HSE06 gives Pb3ZnSe4 (Pm-3m, No. 221) a bulk modulus of 53 GPa.
PBEsol gives zirconium replacing nickel (Zr_Ni) (14-fold site) in dinickel germanide (P63/mmc, No. 194) (1/24 substitution) a density of states within about 0.4 eV of the Fermi level of 0.574 states/eV per atom.
optPBE-vdW predicts that Ga2Ni2Sr (Fddd, No. 70) (remark: doubtful: it includes the strain energy of another functional's geometry) has an energy of formation of -0.43 eV/atom.
N12 predicts that the Al3CuAg4 (110) surface (P2/m, No. 10) (7.4 Å thick film) has a density of states within about 0.2 eV of the Fermi level of 0.344 states/eV per atom.
PET-OMat-S (machine-learned potential) gives Ta2Si3Ge (Amm2) a volume of 15.2 Å³/atom.
PBEsol predicts that a neutral Pd vacancy (site 2 of 3) in La2Pd4InAl3 (C222) (30-atom cell, from the pure elements) has a defect formation energy of 1.63 eV.
r2SCAN+SOC gives Zr substituting for Y in YScIn2N4 (P21/m) (1 in 4) (remark: doubtful: it includes the strain energy of another functional's geometry) a substitution energy of 0.84 eV.
r2SCAN gives oxygen replacing nitrogen (O_N) (site 2 of 3) in Al4N3P (Pm, No. 6) (1/12 substitution) a substitution energy of -0.38 eV.